Crystal  Space group  Case  Functional  Remark  Result
amorphous SiO$_2$ capped with amorphous HfO$_2$  -  O atom (bonded to 3 Hf at 2.05 to 2.11 Å; 2.5 Å from the defect's centre; 2.1 Å into the amorphous HfO2 from the interface) at an O vacancy with added H (charge -1; 1.6 Å into the amorphous HfO2 from the interface) in a stack  HSE06 ΔSCF  atoms' shifts narrowly missed their lab check; one small model of the interface; includes a wider rearrangement of the stack; atoms move off their sites  core-level O 1s binding-energy shift (relative to the mean line inside the amorphous HfO2 without the defect) -0.35 eV
orthorhombic Hf0.5Zr0.5O2 between TiN(111) electrodes with 5.6 more O per nm²  -  O atom (bonded to 2 Hf at 1.99 to 2.21 Å and 2 Zr at 2.12 to 2.65 Å; 2.7 Å from the defect's centre; 4.0 Å into the orthorhombic Hf0.5Zr0.5O2 from the electrode's outer plane that the polarization points towards) at H on O's site (1.9 Å into the orthorhombic Hf0.5Zr0.5O2 from the electrode's outer plane that the polarization points towards) in a stack  r²SCAN ΔSCF  atoms' shifts narrowly missed their lab check; one small model of the interface; the oxide has a head-to-head domain wall; the shift's zero is unsure by a few tenths of an eV  core-level O 1s binding-energy shift (relative to the mean line 3 to 5.5 Å from the metal in the orthorhombic Hf0.5Zr0.5O2 without the defect) -0.51 eV
In-Ga-O in the amorphous phase (In:Ga at. ratio 2:1)  -  O atom (of a hydroxyl; neighbours In at 2.09 Å (which has 6 O), In at 2.32 Å (6 O), In at 2.39 Å (7 O); H at 0.986 Å; 0.99 Å from the defect) at interstitial H (charge -1; as a hydroxyl; nearest metals In at 2.1 Å, In at 2.4 Å, In at 2.4 Å, In at 2.7 Å and In at 2.8 Å)  LAK ΔSCF on r²SCAN geometries  a learned potential made the glass; the structure isn't a minimum in HSE06; it may ionize in a larger cell; metals trap two of the electrons, and in HSE06 such forms are almost never as stable as charge +1; without the cell's charged background, about 0.2 eV higher per unit of positive charge  core-level O 1s binding-energy shift (relative to its element's mean in the defect-free film) 0.97 eV
bare Mo(110) surface  -  O atom (in Cl3OW; bonded to W, and to Mo of the surface) of reacted WOCl4 (split into Cl3OW (on Mo) and Cl (on Mo)), adsorbate coverage of 0.89 per nm²  r²SCAN ΔSCF on r²SCAN+rVV10 geometries  not checked against measurements; other products may be lower  core-level O 1s binding-energy shift (relative to O bonded to W in gaseous WOCl4, after adding the adsorbate-free surface's work function) -4.04 eV; initial-state part of the O 1s shift (relative to O bonded to W in gaseous WOCl4, after adding the adsorbate-free surface's work function) -1.31 eV; final-state (screening) part of the O 1s shift (relative to O bonded to W in gaseous WOCl4, after adding the adsorbate-free surface's work function) -2.73 eV
monoclinic hafnium oxide  P2$_1$/c  Ti substitutional on Hf complexed with a N interstitial, charge +3, atom: O with 1 N at 1.44 Å and 3 Hf at 2.32 to 2.34 Å, 1.4 Å from the defect  r²SCAN ΔSCF  such values missed their lab check  core-level O 1s binding-energy shift (relative to the same site in the perfect crystal) 2.67 eV; core-level O 1s binding-energy shift (relative to the mean over O's sites in the perfect crystal) 2.91 eV; initial-state part of the O 1s shift (relative to the same site in the perfect crystal) 2.56 eV; final-state (screening) part of the O 1s shift (relative to the same site in the perfect crystal) 0.11 eV
bare TiN(100)  -  O atom (in C11H10Co2O5; bonded to C, and to Ti of the surface; O-C 1.19 Å, O-surface Ti 2.28 Å; one of 3 alike) of the adsorbed product of the step CCTBA → CO* + C11H10Co2O5* (CCTBA dissociates at its Co-C bond), coverage 0.86 per nm²  RPBE ΔSCF on r²SCAN+rVV10 geometries  not checked against measurements; the product may have lower forms  core-level O 1s binding-energy shift (relative to O bonded to C in gaseous CCTBA, after adding the adsorbate-free surface's work function) -3.86 eV
Ga-Zn-O in the amorphous phase (Ga:Zn at. ratio 1:5)  -  O atom (of a hydroxyl; neighbours Zn at 2.01 Å (which has 4 O), Zn at 2.01 Å (4 O), Zn at 2.04 Å (4 O); H at 0.977 Å; 0.98 Å from the defect) at interstitial H (charge +1; as a hydroxyl; nearest metals Zn at 2.4 Å, Zn at 2.5 Å, Zn at 2.6 Å, Zn at 2.6 Å and Ga at 2.8 Å)  HSE06 ΔSCF on r²SCAN geometries  a learned potential made the glass; without the cell's charged background, about 0.2 eV higher per unit of positive charge  core-level O 1s binding-energy shift (relative to its element's mean in the defect-free film) 1.60 eV
amorphous phase of In-Ga-Zn-O with 1:2:1 cation stoichiometry  -  O atom (neighbours Ga at 1.91 Å (which has 4 O), Ga at 1.92 Å (4 O), In at 2.28 Å (5 O), In at 2.38 Å (6 O)), quenched structure 5, no defects  LAK ΔSCF on r²SCAN geometries  not checked against measurements; a learned potential made the glass  core-level O 1s binding-energy shift (relative to its element's mean in the defect-free film) 0.66 eV
amorphous In-Zn oxide (In:Zn = 1:3)  -  O atom (neighbours Zn at 2.01 Å (which has 4 O), Zn at 2.01 Å (5 O), In at 2.09 Å (5 O), Zn at 2.10 Å (4 O)), defect-free, quenched sample 6  LAK ΔSCF on r²SCAN geometries  not checked against measurements; a learned potential made the glass  core-level O 1s binding-energy shift (relative to its element's mean in the defect-free film) 0.06 eV
a-Al$_2$O$_3$/β-Ga$_2$O$_3$($\bar{2}$01)  -  O atom (bonded to 1 Al at 1.78 Å and 2 Ga at 1.85 to 2.02 Å; 1.9 Å from the defect's centre; 0.7 Å into the amorphous Al2O3 from the interface) at an O vacancy (charge +2; 0.8 Å into the β-Ga2O3 from the interface) in a stack  PBEsol ΔSCF on HSE06 geometries  atoms' shifts narrowly missed their lab check; one small model of the interface; the glass has partly ordered; includes a wider rearrangement of the stack; includes this model's interface dipole  core-level O 1s binding-energy shift (relative to the mean line inside the β-Ga2O3 without the defect) 1.22 eV; initial-state part of the O 1s shift (relative to the mean line inside the β-Ga2O3 without the defect) 0.81 eV; final-state (screening) part of the O 1s shift (relative to the mean line inside the β-Ga2O3 without the defect) 0.41 eV
atomistic model 2 of the all-amorphous SiO$_2$-on-InGaZnO$_4$ stack  -  O atom (bonded to 2 Ga at 1.83 to 1.85 Å and 1 Zn at 2.11 Å; 2.6 Å from the defect's centre; 3.2 Å into the amorphous InGaZnO4 from the interface) at an O vacancy with 2 N in place of 2 O beside it (charge +6; 4.0 Å into the amorphous InGaZnO4 from the interface) in a stack  HSE06 ΔSCF  atoms' shifts narrowly missed their lab check; one small model of the interface; includes a wider rearrangement of the stack; an unsure alignment; atoms move off their sites; the defect has rebonded away from its first site  core-level O 1s binding-energy shift (relative to the same atom without the defect) 2.01 eV
a-Si$_3$N$_4$ terminated by F (4.3 nm⁻²) and NH (4.3 nm⁻²)  -  O atom (bonded to N of the surface) of reacted O3 (split into O (on N) and O2 (on Si)), adsorbate coverage of 0.86 per nm²  HSE06 ΔSCF on r²SCAN+rVV10 geometries  not checked against measurements; one small patch, and a learned potential made the glass; the surface is metastable, as it has a lower form; other products may be lower; less sure, as electrons probably drifted into a level that the hole pulls down  core-level O 1s binding-energy shift (relative to O bonded to O in gaseous O3) -3.96 eV
amorphous In-Ga-Zn oxide (In:Ga:Zn = 1:3:6)  -  O atom (neighbours Ga at 1.77 Å (which has 4 O), Zn at 1.92 Å (4 O), Zn at 2.11 Å (4 O); 2.22 Å from the defect) at an O vacancy holding one H (charge +1; as H on metal; the missing O was bonded to 2 Ga and 2 Zn; nearest metals Zn at 1.8 Å, Ga at 1.9 Å, Ga at 2.4 Å, Zn at 2.4 Å and Ga at 3.5 Å)  LAK ΔSCF on r²SCAN geometries  not checked against measurements; a learned potential made the glass; without the cell's charged background, about 0.2 eV higher per unit of positive charge  core-level O 1s binding-energy shift (relative to its element's mean in the defect-free film) 0.13 eV
amorphous phase of In-Ga-Zn-O with 3:1:1 cation stoichiometry  -  O atom (neighbours Zn at 1.89 Å (which has 4 O), In at 2.09 Å (5 O), In at 2.12 Å (5 O); 2.6 Å from the defect) at interstitial H (charge -1; as H on metal; nearest metals In at 1.9 Å, In at 2.0 Å, Zn at 2.7 Å, Ga at 2.9 Å and In at 3.4 Å)  r²SCAN ΔSCF  not checked against measurements; a learned potential made the glass; usually not the lowest form at this charge; without the cell's charged background, about 0.2 eV higher per unit of positive charge  core-level O 1s binding-energy shift (relative to its element's mean in the defect-free film) -1.15 eV
amorphous In$_3$GaZn$_2$O$_8$ capped with amorphous Al$_2$O$_3$  -  O atom (bonded to 1 Ga at 1.83 Å, 1 Zn at 1.84 Å and 1 In at 2.16 Å; 3.7 Å from the defect's centre; 1.8 Å into the amorphous In3GaZn2O8 from the interface) at an In vacancy with added H (charge 0; 1.7 Å into the amorphous In3GaZn2O8 from the interface) in a stack  HSE06 ΔSCF  atoms' shifts narrowly missed their lab check; one small model of the interface  core-level O 1s binding-energy shift (relative to the same atom without the defect) -0.17 eV
amorphous HfO$_2$ film on a monolayer of WS$_2$  -  O atom (bonded to 3 Hf at 2.00 to 2.30 Å; 3.5 Å from the defect's centre; 6.7 Å into the amorphous HfO2 from the interface) at an O vacancy (charge +2; 6.2 Å into the amorphous HfO2 from the interface) in a stack  r²SCAN ΔSCF on HSE06+D3(BJ) geometries  atoms' shifts narrowly missed their lab check; one small model of the interface; includes a wider rearrangement of the stack  core-level O 1s binding-energy shift (relative to the mean line inside the amorphous HfO2 without the defect) 0.39 eV
orthorhombic Hf$_{0.5}$Zr$_{0.5}$O$_2$ film between (001)-oriented tungsten electrodes, with 6.0 extra oxygen atoms per square nanometer  -  O atom (bonded to 1 Zr at 2.12 Å, 2 W at 2.15 to 2.17 Å and 1 La at 2.53 Å; bonded to the added La; 1.5 Å outside the electrode's outer plane that the polarization points towards) at La on Zr's site (2.7 Å into the orthorhombic Hf0.5Zr0.5O2 from the electrode's outer plane that the polarization points towards) in a stack  LAK ΔSCF on r²SCAN geometries  atoms' shifts narrowly missed their lab check; one small model of the interface; the stack has a lower, rebuilt form; includes a wider rearrangement of the stack; the shift's zero is unsure by a few tenths of an eV  core-level O 1s binding-energy shift (relative to the mean line 3 to 5.5 Å from the metal in the orthorhombic Hf0.5Zr0.5O2 without the defect) -0.06 eV
quartz (silica)  P3$_2$21  B substitutional on Si complexed with a Mg substitutional on Si, charge -1, atom: O with 1 O at 1.57 Å, 1 Si at 1.82 Å and 1 Mg at 1.92 Å, part of the defect  HSE06 ΔSCF on r²SCAN geometries  such values missed their lab check  core-level O 1s binding-energy shift (relative to the perfect crystal) -0.47 eV
amorphous Ga-Zn oxide (Ga:Zn = 1:2)  -  O atom (neighbours Ga at 1.83 Å (which has 4 O), Zn at 1.92 Å (3 O), Zn at 2.03 Å (4 O); 2.67 Å from the defect) at an O vacancy holding one H (charge -1; as H on metal; the missing O was bonded to 1 Ga and 3 Zn; nearest metals Zn at 1.3 Å, Ga at 1.7 Å, Zn at 2.0 Å, Zn at 2.1 Å and Zn at 3.2 Å)  r²SCAN ΔSCF  not checked against measurements; a learned potential made the glass; it may ionize in a larger cell; metals trap two of the electrons, and in HSE06 such forms are almost never as stable as charge +1; without the cell's charged background, about 0.2 eV higher per unit of positive charge  core-level O 1s binding-energy shift (relative to its element's mean in the defect-free film) -0.90 eV
amorphous InGaZnO$_4$ capped with amorphous HfO$_2$  -  O atom (bonded to 1 Zn at 2.06 Å and 3 In at 2.12 to 2.18 Å; 5.3 Å from the defect's centre; 4.7 Å into the amorphous InGaZnO4 from the other interface) at an O vacancy (charge +2; 6.3 Å into the amorphous InGaZnO4 from the interface) in a stack  r²SCAN ΔSCF on HSE06 geometries  atoms' shifts narrowly missed their lab check; one small model of the interface; includes a wider rearrangement of the stack; atoms move off their sites  core-level O 1s binding-energy shift (relative to the mean line inside the amorphous InGaZnO4 without the defect) 0.31 eV
SiO$_2$-capped Si$_{0.75}$Ge$_{0.25}$(001) pseudomorphically strained to silicon  -  O atom (bonded to 2 Si at 1.65 to 1.66 Å with an angle of 147°; 2.5 Å from the defect's centre; 1.2 Å into the amorphous SiO2 from the interface) at a Si dangling bond (backed by two Si and one Ge, a model of the Pb1 centre) with added OH (charge 0; 0.2 Å into the amorphous SiO2 from the interface) in a stack  PBEsol ΔSCF on HSE06 geometries  atoms' shifts narrowly missed their lab check; one small model of the interface; the alloy is an ordered stand-in  core-level O 1s binding-energy shift (relative to the mean line inside the amorphous SiO2 without the defect) -0.25 eV; initial-state part of the O 1s shift (relative to the mean line inside the amorphous SiO2 without the defect) 0.60 eV; final-state (screening) part of the O 1s shift (relative to the mean line inside the amorphous SiO2 without the defect) -0.85 eV
amorphous In-Ga-Zn oxide (In:Ga:Zn = 1:1:4)  -  O atom (neighbours Ga at 1.84 Å (which has 4 O), Zn at 2.00 Å (4 O), Zn at 2.05 Å (4 O), In at 2.37 Å (4 O); 2.57 Å from the defect) at an O vacancy with one H 3.0 Å away (charge -1; as H on metal; the missing O was bonded to 1 In and 2 Zn; the metals nearest to the vacant site are In at 1.5 Å, Zn at 1.7 Å, Zn at 2.6 Å, Ga at 3.1 Å and Zn at 3.1 Å)  LAK ΔSCF on r²SCAN geometries  not checked against measurements; a learned potential made the glass; metals trap two of the electrons, and in HSE06 such forms are almost never as stable as charge +1; without the cell's charged background, about 0.2 eV higher per unit of positive charge  core-level O 1s binding-energy shift (relative to its element's mean in the defect-free film) 0.18 eV
amorphous SiO$_2$ capped with amorphous Al$_2$O$_3$  -  O atom (bonded to 2 Si at 1.61 to 1.62 Å with an angle of 150°; 2.3 Å from the defect's centre; 6.5 Å into the amorphous SiO2 from the other interface) at an O vacancy (charge +1; spin moment 1 μB; 5.9 Å into the amorphous SiO2 from the interface) in a stack  r²SCAN ΔSCF on HSE06 geometries  atoms' shifts narrowly missed their lab check; one small model of the interface; the mean of any spin-split line; includes this model's interface dipole  core-level O 1s binding-energy shift (relative to the mean line inside the amorphous Al2O3 without the defect) 1.41 eV
bare Cu(111) surface  -  O atom (bonded to C; one of 3 alike) of intact adsorbed Co(CO)3(NO), adsorbate coverage of 1.14 per nm²  PBEsol ΔSCF on r²SCAN+rVV10 geometries  not checked against measurements  core-level O 1s binding-energy shift (relative to O bonded to C in gaseous Co(CO)3(NO), after adding the adsorbate-free surface's work function) -2.78 eV
amorphous In$_2$O$_3$ capped with amorphous HfO$_2$  -  O atom (bonded to 2 In at 2.13 to 2.15 Å and 2 Hf at 2.18 to 2.25 Å; 2.3 Å from the defect's centre; 0.3 Å into the amorphous In2O3 from the interface) at an O vacancy (charge +2; 1.3 Å into the amorphous In2O3 from the interface) in a stack  PBEsol ΔSCF on HSE06 geometries  atoms' shifts narrowly missed their lab check; one small model of the interface; includes a wider rearrangement of the stack  core-level O 1s binding-energy shift (relative to the mean line inside the amorphous In2O3 without the defect) 0.71 eV; initial-state part of the O 1s shift (relative to the mean line inside the amorphous In2O3 without the defect) 0.49 eV; final-state (screening) part of the O 1s shift (relative to the mean line inside the amorphous In2O3 without the defect) 0.22 eV
hydroxylated anatase TiO2(001), with 4.7 terminal OH per nm²  -  O atom (bonded to O and 3 Ti of the surface) of adsorbed atomic O, coverage 0.78 per nm²  PBEsol ΔSCF on r²SCAN+rVV10 geometries  not checked against measurements; the real surface's full reconstruction is left out; a bond of the surface opens; less sure, as electrons probably drifted into a level that the hole pulls down  core-level O 1s binding-energy shift (relative to O bonded to 2 H in gaseous H2O) -1.45 eV
amorphous In$_3$GaZn$_2$O$_8$ capped with amorphous HfO$_2$  -  O atom (bonded to 1 Zn at 2.01 Å and 3 In at 2.15 to 2.27 Å; 1.5 Å from the defect's centre; 3.4 Å into the amorphous In3GaZn2O8 from the interface) at an O vacancy (charge 0; 4.0 Å into the amorphous In3GaZn2O8 from the interface) in a stack  PBEsol ΔSCF on HSE06 geometries  atoms' shifts narrowly missed their lab check; one small model of the interface; includes a wider rearrangement of the stack; atoms move off their sites; the defect has rebonded away from its first site  core-level O 1s binding-energy shift (relative to the mean line inside the amorphous In3GaZn2O8 without the defect) -0.10 eV; initial-state part of the O 1s shift (relative to the mean line inside the amorphous In3GaZn2O8 without the defect) 0.37 eV; final-state (screening) part of the O 1s shift (relative to the mean line inside the amorphous In3GaZn2O8 without the defect) -0.47 eV
clean (0001) surface of hexagonal La$_2$O$_3$  -  O atom (bonded to H and C, and to La of the surface; donating an H bond to O) of intact adsorbed acetylacetone (enol), adsorbate coverage of 0.83 per nm²  r²SCAN ΔSCF on r²SCAN+rVV10 geometries  not checked against measurements; at best metastable, as a reacted form is lower; a little less sure, as it converged slowly  core-level O 1s binding-energy shift (relative to O bonded to H and C in gaseous Hacac) -2.01 eV; final-state (screening) part of the O 1s shift (relative to O bonded to H and C in gaseous Hacac) -1.20 eV
chlorine-passivated Si$_{0.5}$Ge$_{0.5}$(100)-2×1 surface (one Cl on each dimer atom)  -  O atom (in O3Ru; bonded to Ru, and to 2 Si of the surface) of reacted RuO4 (split into O2Ru (on Ge and Si), O (on Ge and Si) and O (on Si)), adsorbate coverage of 0.82 per nm²  PBEsol ΔSCF on r²SCAN+rVV10 geometries  not checked against measurements; one random arrangement of the alloy; other products may be lower  core-level O 1s binding-energy shift (relative to O bonded to Ru in gaseous RuO4) -1.51 eV
wurtzite BeO  P63mc  F on O's site next to Li on Be's site, charge 0, atom: O with 3 Be at 1.58 to 1.59 Å and 1 Li at 1.79 Å, 1.8 Å from the defect  HSE06 ΔSCF on r²SCAN geometries  such values missed their lab check  core-level O 1s binding-energy shift (relative to the perfect crystal) -0.89 eV
α-Al$_2$O$_3$ (0001) (hydroxylated, bridging OH: 15.3 nm⁻²)  -  O atom (in AlHO; bonded to H and Al) of the adsorbed product of the step (O)2AlMe* + H2O → (O)2Al(OH)* + CH4 (earlier: AlMe3 monomer binds at O-H and loses Me as CH4, then the grafted group loses Me as CH4 to another O-H), adsorbate coverage of 0.73 per nm²  HSE06 ΔSCF on r²SCAN+rVV10 geometries  its lab check passed, but had no case like this; the product may have lower forms  core-level O 1s binding-energy shift (relative to the substrate's own line) 1.55 eV
amorphous phase of In-Ga-Zn-O with 1:3:2 cation stoichiometry  -  O atom (neighbours Ga at 1.85 Å (which has 4 O), Zn at 1.93 Å (4 O), In at 2.12 Å (4 O); 2.63 Å from the defect) at an O vacancy (charge +2; the missing O was bonded to 2 Ga; nearest metals Ga at 1.6 Å, Ga at 2.7 Å, Zn at 2.8 Å, Ga at 3.1 Å and In at 3.5 Å)  r²SCAN ΔSCF  not checked against measurements; a learned potential made the glass; includes a lasting rearrangement of the glass; without the cell's charged background, about 0.2 eV higher per unit of positive charge  core-level O 1s binding-energy shift (relative to its element's mean in the defect-free film) 0.04 eV